Li2Pd4BiAsO8 in P4mm
functional: GGA-PBE
orientationally averaged effective hole mass (harmonic average): 0.987 mₑ

Cs3ScBr6 in Fm-3m
functional: r²SCAN
remark: doubtful
orientationally averaged effective hole mass (harmonic average): 2.591 mₑ

Al3Se2S, sheet
functional: r²SCAN
remark: doubtful
orientationally averaged effective hole mass (harmonic average): 2.968 mₑ

lithium orthothiophosphate in I-42m, -0.75% biaxial strain in the (110) plane
functional: GGA-PBE
remark: doubtful
orientationally averaged effective hole mass (harmonic average): 1.415 mₑ

zinc-blende ZnS in F-43m, +2.4% biaxial strain in the (001) plane, other dimensions held
functional: GGA-PBEsol
orientationally averaged effective hole mass (harmonic average): 0.346 mₑ
energy relative to the unstrained structure: 10.56 meV per atom
mean in-plane stress σ∥ (positive = tensile): 3.733 GPa
experimental value: unstrained ZnS (zincblende, F-43m): hole mass = 0.59 m_e (300 K)

BiAlO3 in R3m, +1.5% biaxial strain in the (0001) plane, other dimensions held
functional: revPBE
orientationally averaged effective hole mass (harmonic average): 1.409 mₑ

Mg2HfSiO6 in R3
functional: GGA-PBE
remark: doubtful
orientationally averaged effective hole mass (harmonic average): 3.024 mₑ

lead zirconium oxide in Pnma, +3% uniaxial strain along [010]
functional: GGA-PBEsol
remark: doubtful
orientationally averaged effective hole mass (harmonic average): 0.857 mₑ

GeSnSSe in R3m
functional: optB88-vdW
orientationally averaged effective hole mass (harmonic average): 0.221 mₑ
arithmetic mean of the Voigt and Reuss shear moduli: 20.79 GPa
Young's modulus (Voigt–Reuss–Hill average): 52.35 GPa
elastic constant C11: 83.82 GPa
elastic constant C12: 24.63 GPa

BaSnTe2 in R-3m
functional: revPBE
remark: doubtful
orientationally averaged effective hole mass (harmonic average): 0.354 mₑ

CdZnGa4O8 in F-43m, -2.4% uniaxial strain along [110]
functional: GGA-PBEsol
remark: doubtful
orientationally averaged effective hole mass (harmonic average): 1.871 mₑ

h-boron nitride, -2% biaxial strain in the (0001) plane
functional: rev-vdW-DF2
remark: doubtful
orientationally averaged effective hole mass (harmonic average): 1.129 mₑ

Pb2HfGeN4 in Cm, +1% uniaxial strain along [100]
functional: GGA-PBE
orientationally averaged effective hole mass (harmonic average): 0.860 mₑ
energy relative to the unstrained structure: 0.614 meV per atom
σ_uniaxial (tensile > 0): 1.290 GPa

Hf3SnO8 in P2/m, at 3 GPa
functional: mBJ
orientationally averaged effective hole mass (harmonic average): 2.093 mₑ

HfZrSe4, isolated sheet, +3% uniaxial strain along a shortest lattice vector
functional: GGA-PBEsol
orientationally averaged effective hole mass (harmonic average): 0.151 mₑ

AlInPAs in R3m
functional: DFT-LDA
orientationally averaged effective hole mass (harmonic average): 0.187 mₑ

ScTlS2 in P63/mmc, +2.4% biaxial strain in the (10-10) plane
functional: TPSS
orientationally averaged effective hole mass (harmonic average): 0.358 mₑ
energy relative to the unstrained structure: 8.149 meV per atom
mean in-plane stress σ∥ (positive = tensile): 2.454 GPa

Al2ScInN4 in P2/m, +0.8% uniaxial strain along [001]
functional: r²SCAN
remark: doubtful
orientationally averaged effective hole mass (harmonic average): 0.576 mₑ

Hg2ZnTe3 in C2, +2% biaxial strain in the (001) plane, other dimensions held
functional: GGA-PBE
remark: doubtful
orientationally averaged effective hole mass (harmonic average): 0.552 mₑ

lead dichloride, isolated sheet
functional: r²SCAN
orientationally averaged effective hole mass (harmonic average): 1.825 mₑ
average in-plane Young's modulus of the sheet: 16.30 N/m

HfZr2SnO8 in Amm2
functional: DFT-LDA
orientationally averaged effective hole mass (harmonic average): 1.512 mₑ

sodium lanthanum titanate in Amm2, +5.4% shear strain between [010] and [001]
functional: AM05
remark: doubtful
orientationally averaged effective hole mass (harmonic average): 1.338 mₑ

InNbC2 in P6_3mc
functional: GGA-PBE
orientationally averaged effective hole mass (harmonic average): 0.632 mₑ

Cs2SnPbCl6 in P4/mmm, +2% biaxial strain in the (001) plane
functional: optB88-vdW
orientationally averaged effective hole mass (harmonic average): 0.167 mₑ
energy relative to the unstrained structure: 5.010 meV per atom
mean in-plane stress σ∥ (positive = tensile): 1.203 GPa